{"formula": "PtNi3GeSi3", "sg": "Pm", "case": "+1.2% biaxial strain in the (010) plane", "xc": "PBEsol", "maximum first-shell bond length around germanium [Å]": 2.586, "strain along the (010) plane normal [%]": -1.567}
{"formula": "monoclinic Ge₃Ni₅", "sg": "C2/c, #15", "case": "-2% isotropic strain within the (100) plane", "xc": "PBEsol", "maximum first-shell bond length around germanium [Å]": 2.628, "strain along the (100) plane normal [%]": 2.069}
{"formula": "orthorhombic GeO₃Ti", "sg": "Amm2, #38", "xc": "PBE", "maximum first-shell bond length around germanium [Å]": 1.937}
{"formula": "monoclinic GeO₄Sn", "sg": "P2₁/c, #14", "case": "+0.5% isotropic strain within the (001) plane", "xc": "PBE", "maximum first-shell bond length around germanium [Å]": 1.999, "strain along the (001) plane normal [%]": -0.347}
{"formula": "orthorhombic CoGeNiSi", "sg": "Pmn2₁, #31", "case": "[010] axis strained uniaxially by -1.2%", "xc": "LDA", "maximum first-shell bond length around germanium [Å]": 2.689, "strain averaged over the two transverse directions [%]": 0.574}
{"formula": "monoclinic GeO₈Si₂Sn", "sg": "P2/m, #10", "case": "-2.4% isotropic strain within the (001) plane", "xc": "PBE", "maximum first-shell bond length around germanium [Å]": 1.949, "strain along the (001) plane normal [%]": 2.546}
{"formula": "orthorhombic GeO₄Si", "sg": "Pmn2₁, #31", "case": "+2.4% isotropic strain within the (001) plane", "xc": "PBEsol", "maximum first-shell bond length around germanium [Å]": 1.950, "strain along the (001) plane normal [%]": -2.284}
{"formula": "triclinic GeO₈SiSn₂", "sg": "P1, #1", "case": "-1.6% isotropic strain within the (010) plane", "xc": "PBEsol", "maximum first-shell bond length around germanium [Å]": 1.753, "strain along the (010) plane normal [%]": 1.310}
{"formula": "orthorhombic GeSn", "sg": "Imm2, #44", "case": "-1% isotropic strain within the (010) plane", "xc": "r2SCAN", "maximum first-shell bond length around germanium [Å]": 2.648, "strain along the (010) plane normal [%]": 0.690}
{"formula": "monoclinic GeNiPtSi", "sg": "Pm, #6", "case": "at p = 10 GPa", "xc": "PBE", "maximum first-shell bond length around germanium [Å]": 2.686, "volume change [%]": -5.526}
{"formula": "orthorhombic GeO₆Si₂", "sg": "C222, #21", "xc": "r2SCAN", "maximum first-shell bond length around germanium [Å]": 1.727}
{"formula": "TaNi3GeSi3", "sg": "Pm", "case": "+0.75% biaxial strain in the (001) plane", "xc": "PBEsol", "maximum first-shell bond length around germanium [Å]": 2.923, "strain along the (001) plane normal [%]": -0.783}
{"formula": "orthorhombic CGeSeZn", "sg": "I2₁2₁2₁, #24", "case": "at p = 5 GPa", "xc": "PBEsol", "maximum first-shell bond length around germanium [Å]": 1.927, "volume change [%]": -4.327}
{"formula": "monoclinic Ge₃SiTi₂", "sg": "C2, #5", "case": "[001] axis strained uniaxially by +0.5%", "xc": "r2SCAN", "maximum first-shell bond length around germanium [Å]": 2.877, "strain averaged over the two transverse directions [%]": -0.116}
{"formula": "Y2HfGeO7", "sg": "Cm", "case": "+1.6% uniaxial strain along [010]", "xc": "PBEsol", "maximum first-shell bond length around germanium [Å]": 1.801, "strain averaged over the two transverse directions [%]": -0.507}
{"formula": "orthorhombic Ge₃Si₅", "sg": "Cmm2, #35", "case": "at p = 4 GPa", "xc": "PBE", "maximum first-shell bond length around germanium [Å]": 2.427, "volume change [%]": -4.499}